DFT results

Calculations on the Au2 Ba8 P1(100) surface (C2/m) (film thickness 13.2 Å) with r²SCAN yield a mean density of states in a window of roughly ±0.2 eV centred on EF of 0.855 states/eV per atom. Calculations on Na1 O2 Tl1 (I41/amd) with PBEsol yield an atomic volume of 13 A^3/atom. Calculations on the Fe2 Mo1 Pt3(101) surface (P4/mmm) (film thickness 10.5 Å) with EAM (force field) yield a surface energy γ of 2.5 J/m2. With v2-sregTM, we obtain for Mo7 Nb1 (R-3m) a mean density of states in a window of roughly ±0.4 eV centred on EF of 0.553 states/eV per atom. Calculations on C1 Se3 Tl2 (C2/c) with PBEsol (remark: doubtful) yield a hole effective mass mh* harmonically averaged over directions of 0.852 m0. With LDA, we obtain for Au1 Ba1 Sc1 Te3 (Cmcm) (remark: doubtful: the gap is so narrow that the bands may be crossed or inverted) a calculated VBM–CBM gap of 0.1 eV. With HSE06, we obtain for the (110) surface of Ti2ZnAl (P4/mmm) (7.9 Å film) a calculated VBM–CBM gap of 0.0 eV. With r²SCAN, we obtain for Ag4Cu3Al (R3m) a mean density of states in a window of roughly ±0.4 eV centred on EF of 0.272 states/eV per atom. Calculations on a neutral vacant Al site (VAl) (site 3 of 6) in Al6 Cu2 Ni1 Pt1 (P3m1) (relative to the pure elements, supercell of 30 atoms) with HSE06 (remark: doubtful: it includes the strain energy of another functional's geometry) yield an energy of formation of 1.8 eV. With r²SCAN, we obtain for the Cu1 Ti5(100) surface (Cmmm) (film thickness 4.0 Å) a surface energy γ of 1.7 J/m2. With r²SCAN, we obtain for Cu-site Zn (ZnCu) in chalcopyrite CuGaTe2 (on 1 of 10 sublattice sites) a calculated max. energy gap near EF of 0.634 eV and a calculated ε(lowest unoccupied) − ε(highest occupied) of 0.000 eV. In experiments on undoped CuGaTe2 (chalcopyrite, I-42d), the band gap is 1.2 eV (300 K). With r²SCAN+rVV10, we obtain for Fe-site Mn (MnFe) in Al1 Fe2 Si1 (P4/mmm) (on 1 of 16 sublattice sites) (remark: doubtful: it includes the strain energy of another functional's geometry) a substitution energy E_sub of -0.5 eV. Calculations on the Ga3 Ge2 La3 Mn1(10-10) surface (P-62m) (film thickness 6.2 Å) with HSE06 (remark: not the ground state) yield a calculated VBM–CBM gap of 0.0 eV. With GAM, we obtain for W substituting for Ga in InGaZnO4 (R3m) (1 in 4) (remark: doubtful: the moment doesn't fit the electron count, so bands are partly filled on this k-mesh) a total magnetic moment per cell of 2.08 μ_B and a maximum spin magnetic moment on a single atom of 1.541 μ_B. With HSE06, we obtain for the Ca2 O4 Si1(001) surface (C2/c) (film thickness 8.9 Å) an electron affinity of 2.1 eV. Calculations on P-site Pt (PtP) in chalcopyrite-type CuPN2 (Pt doping level: 25%) with TPSS (remark: doubtful: the cells may be in different spin or electronic states, so their differences needn't come from the stated change) yield a calculated max. energy gap near EF of 1.076 eV and a calculated ε(lowest unoccupied) − ε(highest occupied) of 0.000 eV. Calculations on neutral Pd on the Te site (PdTe) (next to 1 Pd, 2 Pt and 1 Se) in Pd1 Pt1 Se2 Te2 (Pc) (relative to the pure elements, supercell of 24 atoms) with optPBE-vdW (remark: doubtful: it includes the strain energy of another functional's geometry) yield an energy of formation of 0.6 eV. Calculations on the Au1 Mg2 Rh1(110) surface (P4/mmm) (film thickness 13.7 Å) with WC (remark: doubtful: it includes the strain energy of another functional's geometry) yield a surface energy γ of 1.5 J/m2. Calculations on a neutral vacant Cu site (VCu) in Bi1 Cu1 Ge1 Y2 (P63/mmc) (30-atom supercell) with r²SCAN yield a mean density of states in a window of roughly ±0.4 eV centred on EF of 0.195 states/eV per atom. With r²SCAN, we obtain for Al15 Ir1 Pd16 (R3) a unit-cell parameter a of 13.72 Å and a lattice constant c of 8.515 Å. Calculations on the Ge1 Li2 O4 Zn1(110) surface (Pmn21) (film thickness 8.2 Å) with r²SCAN+rVV10 yield a calculated direct band gap of 3.723 eV. Calculations on a (110) film of Sc4RhGa3 (about 9 Å thick, with Sn for the outermost Ga) with N12 yield a calculated VBM–CBM gap of 0.0 eV. With HSE06, we obtain for Ba-site Gd (GdBa) (site 2 of 2) in Ba3 O9 Ti1 Zr2 (P-3m1) (on 1 of 9 sublattice sites) (remark: doubtful) a total magnetic moment per cell of 6.75 μ_B and a maximum spin magnetic moment on a single atom of 6.960 μ_B. With r²SCAN, we obtain for a neutral Hg vacancy in CdHg2S3 (I-4m2) (30-atom cell, from the pure elements) an energy of formation of 2.9 eV.